LuPdIn (P-62m) was studied in r2SCAN + Boltzmann transport (remark: this method missed its lab check; the phonons aren't converged), where its ρph along the a axis at 373 K equals 69.5 μΩ-cm, its phonon-limited electrical resistivity along c at 373 K equals 32.0 μΩ-cm and its direction-averaged phonon-limited resistivity at 373 K equals 50.0 μΩ-cm.
A surface O atom (bonded to 3 Hf, and to Hf of the adsorbate; 0.4 Å below the adsorbate-free surface's top heavy atom) beside intact adsorbed HfCp(NMe2)3 on bare, unpassivated (1̄11) surface of the monoclinic polymorph of HfO₂ (at a coverage of 0.76/nm²) was studied in PBEsol ΔSCF on r2SCAN+rVV10 geometries (remark: its lab check passed, but had no case like this), where its EB(O 1s) (adsorbate-free surface E_vac = 0, calibrated to one experimental line) equals 535.34 eV and its XPS chemical shift of O 1s from the substrate component equals -0.31 eV.
A Zn atom (bonded to 5 O; 3.01 Å from the defect) at an O vacancy (charge +2; the missing O was bonded to 4 In; nearest metals In at 2.1 Å, In at 2.2 Å, In at 2.4 Å, In at 2.8 Å and Zn at 3.0 Å) in amorphous In-Zn-O with In:Zn = 1:2 was studied in LAK on r2SCAN geometries (remark: such values missed their lab check; a learned potential made the glass; includes a lasting rearrangement of the glass; the sign means little, as η is near 1), where its nuclear quadrupole coupling constant C_Q of ⁶⁷Zn equals 23.6 MHz.
Within PBEsol on rescaled r2SCAN geometries, a freestanding 0.68 nm (110) film of WSi₂ (I4/mmm) (3 atomic planes, ordered array of 5.6 F adatoms per nm² on the upper surface, at 300 K, current flow in the [11̄1̄] direction) (remark: not checked against measurements) is found to have a G_ball/W (ΔEF = -0.2 eV) of 3.51 G₀/nm, a G_ball/W (ΔEF = -0.1 eV) of 5.20 G₀/nm, a G_ball/W (ΔEF = +0.1 eV) of 4.70 G₀/nm and a G_ball/W (ΔEF = +0.2 eV) of 4.05 G₀/nm.
the aqueous conversion of [SnF(OH)(H2O)2] (seesaw, singlet) to [SnF(OH)(H2O)] (trigonal pyramidal, singlet) (water gained or lost referenced to the liquid) was studied in LC-ωPBE-D3(BJ)/SMD//B3LYP-D4 with no outer waters (remark: not checked against measurements), where its standard Gibbs energy difference (products − reactants) at 25 °C equals -9.7 kJ mol⁻¹.
Within r2SCAN on r2SCAN+rVV10 geometries, a free-standing (111) slab of monoclinic (P21/c) ZrO₂ with 5 cation layers (double-sided HF adsorption, 4 per side per 49 Å² cell) (remark: not checked against measurements) is found to have a surface energy γ (mean of both faces, relative to the crystal and free HF at 0 K) of -0.91 J m-2, an excess energy over the bulk monoclinic (P21/c) polymorph and free HF molecules at 0 K of -280.8 meV per cation and a mean HF uptake energy per molecule, relative to the adsorbate-free film (negative if downhill) of -1.735 eV.
1,3-dimethylimidazol-2-ylidene adsorbed on bare Mo(110) (1.12 nm² cell) was studied in r2SCAN+rVV10, where its E_ads of the molecule (negative = bound) equals -3.68 eV.
Within HSE06 + Boltzmann transport with a constant mean free path, Ni₂CuSb (Fm3̄m) (r2SCAN-optimized geometry) (remark: the same calculation in r2SCAN missed its lab check; the lattice has imaginary phonons at 295 K in one or more functionals) is found to have an apparent charge-carrier density from the modulus of the mean Hall constant at 295 K of 10.7 ×10²² cm⁻³ and a μ_Hall/ℓ (T = 295 K, MFP ℓ in nm) of 0.760 cm2/V·s.
Within HSE06, an O vacancy in the near-interface region of SiO₂ on strained Si₀.₅Ge₀.₅(001) (matched to Si) (distance to interface 2 = 2.1 Å, in a-SiO₂, Si coordination number 2) (remark: one site in one model; the defect moves or rebonds away from this site; this method missed its lab check) is found to have a one third of the trace of the 29Si hyperfine tensor A, atom with the most spin, charge state +1 of -1193.7 MHz.
Within r²SCAN, a carbon interstitial (Cᵢ) in alpha-quartz SiO₂ (P3₂21) (charge 0, atom: Si with 3 O at 1.61 Å and 1 C at 1.87 Å, 1.9 Å from the defect) is found to have a ground-state q_Bader(Si) of 3.11 e and a Δq_Bader(Si) relative to the pristine bulk of -0.12 e.
Within PBE0-D3(BJ) on r2SCAN+rVV10 geometries, the reaction B-C + H2O → B-OH + H-C of one molecule with one B-C bond in a-SiBCN containing 8 at.% H (Si₂₈B₂₄N₅₄C₈H₁₀ cell) (at a representative 1.6 Å B–C bond, with the attacked B coordinated by 2 N and 1 C, and the leaving C by 4 B at 108°, 118° and 119° to that bond) (remark: the glass is a bond-switching model; this glass's gap and easiest reactions may be those of defects) is found to have a calculated electronic gap of the cell at k = 0 before the gas molecule enters of 3.82 eV, a calculated Γ-point band gap of the supercell in the pre-reaction complex of 3.82 eV, a calculated zone-center band gap of the transition-state supercell of 3.76 eV and a calculated Eg (supercell, Γ, product state) of 3.79 eV.
Within ωB97M-V//ωB97X-D3(BJ), gaseous MoBr2⁺ (cation of: molybdenum dibromide) is found to have a multiplicity of the most stable spin state of 4.
Within r2SCAN+rVV10, the band of the bend of GeH bonded to three Si (2 modes per cell) at the reacting site before the step H* + H* → H2(g) (at two bonded surface atoms (Si-H and Ge-H)) on Si(110) covered with adsorbed H (cell area 1.3 nm²) (remark: not checked against measurements; this method's intensities are noisy on Si and Ge, and weak ones by twofold or more) is found to have an IR intensity per cell with the field normal to the surface of 1.6 km/mol.
Within binary-encounter-Bethe (BEB) theory on Hartree-Fock orbitals with an ωB97M-V threshold, gaseous XeF4 (name: xenon tetrafluoride) (remark: not checked against measurements) is found to have a rate coefficient for ionization by electron impact (Maxwell–Boltzmann distribution, k_BT_e = 2 eV) of 1.6e-17 m³/s, a rate coefficient for ionization by electron impact (Maxwell–Boltzmann distribution, k_BT_e = 3 eV) of 2.6e-16 m³/s, a rate coefficient for ionization by electron impact (Maxwell–Boltzmann distribution, k_BT_e = 5 eV) of 3.1e-15 m³/s and a rate coefficient for ionization by electron impact (Maxwell–Boltzmann distribution, k_BT_e = 10 eV) of 2.7e-14 m³/s.
Within r²SCAN, a carbon monovacancy neighboring a carbon monovacancy (V_C–V_C) in 4H-SiC (on two quasi-cubic C lattice sites, total spin moment 0 μB in the 0 charge state and 1 μB in the -1 charge state) is found to have a ΔQ (0/-1) of 1.53 amu^½ Å and a peak atomic displacement for the 0/-1 charge-state pair of 0.16 Å.
an isolated pair of neutral Br and Re atoms (lowest electronic state found, relative to the separate atoms) was studied in scalar-relativistic CCSD(T) (remark: not checked against measurements), where its pair interaction energy at an interatomic distance of 0.5 Å equals 3098.9 eV, its pair interaction energy at an interatomic distance of 0.6 Å equals 1618.5 eV, its pair interaction energy at an interatomic distance of 0.7 Å equals 906.8 eV, its pair interaction energy at an interatomic distance of 0.8 Å equals 542.1 eV, its pair interaction energy at an interatomic distance of 0.9 Å equals 336.4 eV and its pair interaction energy at an interatomic distance of 1 Å equals 213.0 eV.
one Mn atom on free-standing monolayer h-BN with a single B vacancy whose 3 rim atoms are replaced by O (where it lands) was studied in r2SCAN+rVV10, where its Bader partial charge of manganese equals 0.12 e, its atomic moment of manganese by Hirshfeld analysis equals 4.98 Bohr magnetons, its net magnetic moment (spin) equals 5 Bohr magnetons and its nearest-neighbour Mn–O distance equals 2.66 Å.
Within RPBE//rev-vdW-DF2, the loss of one H atom from adsorbed CHNH₂ to the Co/Si-terminated CoSi₂(110) surface, leaving CHNH* and H* is found to have a forward activation barrier from the adsorbed reactant of 1.05 eV.
Within HSE06 ΔSCF on r2SCAN+rVV10 geometries, a C atom (bonded to 3 H and C; 2.7 Å above the adsorbate-free surface's top heavy atom) of intact adsorbed Ru(EtCp)2 on bare alpha-Al₂O₃ (0001) (at a coverage of 0.73/nm²) (remark: not checked against measurements) is found to have a core-level C 1s binding-energy shift (relative to C bonded to 3 H and C in gaseous Ru(EtCp)2) of 0.39 eV.
P trapped at a vacancy of Sc in Al3Sc (Pm-3m) (P next to 8 Al and 1 Sc, including the vacancy's formation, P taken from PH3 with release of H2, removed Sc referred to the pure element) was studied in RPBE on rescaled r2SCAN geometries (remark: not checked against measurements), where its solution energy E_sol excluding zero-point energy equals 2.76 eV and its E_sol incl. r2SCAN ZPE equals 2.58 eV.
Within r2SCAN+rVV10 with PBEsol's Born charges and ε∞, aluminum-doped TiO₂ anatase (4 Al in place of titanium and 2 vacant oxygen sites in 16 formula units) (most stable configuration found, cell and ions fully relaxed, P1̄ symmetry, ideal anatase axes (a ≤ b), single-domain response at fixed strain, T = 0 K) (remark: this method missed its lab check; a lower form of the anatase cell exists) is found to have a smallest principal static dielectric constant εs,min of 15.3, an intermediate principal static dielectric constant of 17.4 and a maximum principal static relative permittivity of 23.1.
the molecular O₂ interstitial defect in amorphous GaZnO (Ga/Zn = 1/5) (mean over near-void sites) was studied in r²SCAN (remark: a learned potential made the glass; not checked against measurements, and a related check on crystals missed), where its E_CBM - E(-2/0) equals 0.54 eV, its E_CBM - E(-1/0) equals 0.62 eV and its E_CBM - E(-2/-1) equals 0.44 eV.
Within vdW-DF2, C₂H₂ on clean Ir(111) (not dissociated, surface concentration 0.98E14 cm-2) is found to have a length of the shortest adsorbate-to-surface C-Ir bond of 2.06 Å.
a parallel bilayer of HfS2 on H-MoTe2 sliding from AbA BcA to AbA CaB stacking (stacking listed bottom to top, anions in uppercase, layers strained to a common in-plane lattice constant) was studied in rev-vdW-DF2 (remark: not checked against measurements; rough, as the gap is nearly or fully closed), where its change in the electrostatic potential step (top vacuum minus bottom vacuum) equals 9.0 mV and its switchable P_2D (half the absolute change in vertical dipole per area) equals 0.040 pC/m.
the decomposition of adsorbed SiClF to adsorbed SiF and adsorbed Cl on the silicon-terminated (101̄1) face of hexagonal MoSi₂ was studied in RPBE//rev-vdW-DF2 (remark: not checked against measurements), where its reaction energy with each species adsorbed separately equals -0.20 eV.
An N atom (bonded to N, and to Ti of the surface) of intact adsorbed N2 on clean TiN(100) (at a coverage of 0.86/nm²) was studied in RPBE ΔSCF on r2SCAN+rVV10 geometries (remark: its lab check passed, but had no case like this), where its BE(N 1s) relative to the Fermi edge with single-line experimental calibration equals 399.98 eV and its XPS chemical shift of N 1s from the substrate component equals 2.76 eV.
Oxygen on the nitrogen sublattice at a threading screw dislocation with b = [0001] in GaN (P6₃mc) (b = [0001], u = [0001], lowest-energy core of those found, linear defect density 1/(10.4 Å)) was studied in HSE06 on r2SCAN geometries (remark: the same calculation in r2SCAN missed its lab check in Si), where its defect–dislocation interaction energy at defect charge q = +1, with attraction counted as positive equals 1.22 eV.
Within LAK on r2SCAN geometries, a Zn atom (neighbours O at 1.94, 1.94 and 1.98 Å; H at 1.62 Å; nearest metal Zn at 2.88 Å; 1.62 Å from the defect) at interstitial H (charge -1; as H on metal; nearest metals Zn at 1.6 Å, Ga at 1.9 Å, Zn at 2.3 Å, Ga at 2.8 Å and Ga at 3.0 Å) in amorphous InGaZnO_x (In/Ga/Zn molar ratio 2/3/1) (remark: such values missed their lab check; a learned potential made the glass; usually not the lowest form at this charge; the sign means little, as η is near 1) is found to have a nuclear quadrupole coupling constant C_Q of ⁶⁷Zn of -8.0 MHz and an asymmetry parameter η of the electric field gradient tensor of 0.96.
Within HSE06, Hf on Ti's site in free-standing monolayer TiS3 (remark: not checked against measurements) is found to have a formation energy when neutral (from hcp Hf and hcp Ti) of -0.82 eV.
an N dangling bond bonded to two Si, close to the interface of Si₃N₄ on polar Al₀.₂₅Ga₀.₇₅N faces (5.2 Å into the amorphous Si3N4 from interface 1, the metal face, (0001), of Al0.25Ga0.75N against Si3N4, total charge 0, reaction: N• + H2 → N-H + H) was studied in r2SCAN+rVV10 (remark: one path at one site in one model; not checked against measurements), where its initial-state energy relative to the isolated neutral dangling bond and gas-phase H₂ equals 0.27 eV, its energy of the transition state with respect to the neutral dangling bond plus free H₂ equals 0.90 eV, its final-state energy relative to the isolated neutral dangling bond and gas-phase H₂ equals 0.17 eV and its ΔE(∞), reactants and products each at infinite separation equals 0.27 eV.
Within HSE06, vacant O site near the boundary between non-crystalline Al₂O₃ and non-crystalline InGaZnO₄ (interface 2, depth 4.2 Å into a-Al₂O₃, first shell of 3 Al, Fermi energy at the a-InGaZnO₄ VBM, molecular O₂ as reference) (remark: one site in one model; not converged with the cell's size; a lower structure may be missing; not checked against measurements) is found to have a formation energy for a defect charge of +2 of -3.00 eV.
Within PBEsol, interstitial H at the (112)[11̄0] symmetric tilt grain boundary in θ-CuAl₂ (solute coverage of one atom per 0.83 nm²) (remark: not checked against measurements; the fracture surfaces are metastable) is found to have a Rice-Wang change in cleavage work per impurity atom (negative when embrittling), impurity at its minimum-energy site on either cleaved surface of -0.63 eV.